DFT results

crystal  space group  case  functional  result
CuK2P  Cmcm, No. 63  Cu_{P}× defect, supercell of 32 atoms  DFT-HSE06  calculated widest gap near the Fermi level 0.686 eV; calculated gap between filled and empty levels 0.348 eV
TiRhSi  Pnma  -  DFT-HSE06  energy of formation -1.1 eV/atom
Cu3La2MgZn4  P-4m2, No. 115  v_{Zn}× defect (site 2 of 3), 40-atom supercell, referenced to the pure elements  DFT-PBEsol  defect formation energy 1.3 eV
Cu2IrNi2Ta  Imm2, No. 44  -  DFT-HSE06  calculated band gap 0.0 eV
Fe4Mn2Ni3Pt3  P4mm, No. 99  Cu_{Ni} defect (site 3 of 3), doped with 8.33% copper  DFT-PBEsol  lattice constant a 2.657 Å; lattice constant c 21.17 Å; mean distance from the doped site to its 12 nearest neighbours 2.560 Å; change in volume per atom 0.215 %
CNTi2  P-1, No. 2  P_{C} defect (site 1 of 2), sublattice concentration 1/6  DFT-PBEsol  substitution energy 1.7 eV
Ag2Ba2Se5Th(010)  C2/m, No. 12  6.5 Å thick film  HISS  electron affinity 3.0 eV
Ag2ScZn  P4mm, No. 99  Ag_{Sc}× defect, 32-atom supercell, referenced to the pure elements  PET-MAD-S 1.6 (machine-learned potential)  defect formation energy 0.8 eV
In2MnMoO6  R3, No. 146  -  DFT-PBEsol  volume 12 Å³/atom
Ge2O7SrZr  C2, No. 5  N_{O} defect (site 3 of 4), sublattice concentration 1/21  DFT-r2SCAN  net spin moment of the cell 1 μB; largest spin moment on one atom 0.662 μB
Sr5Al6  P-6m2  La substituting for Sr (14-fold site), 1 in 20  DFT-r2SCAN  lattice constant a 5.837 Å; lattice constant c 10.75 Å; mean distance from the doped site to its 14 nearest neighbours 3.461 Å; change in volume per atom -0.611 %
chalcopyrite zinc tin phosphide  I-42d, No. 122  Nb_{Sn} defect, sublattice concentration 1/8  revTPSS  net spin moment of the cell 1 μB; largest spin moment on one atom 0.725 μB